DFT results

Calculations on monoclinic Ag$_{2}$MgSiSe$_{2}$S$_{2}$ in #7 with hybrid DFT (HSE06) (remark: doubtful: it includes the strain energy of another functional's geometry) yield an energy of mixing from MgAg2SiSe4 and MgAg2SiS4 in the Pmn21 structure of 5.626 meV/atom.